At the PET-OMat-S (machine-learned potential) level, monoclinic MgMnS2 in Cm, no. 8 (remark: not the ground state) shows an average volume per atom of 18.1 Å³ per atom.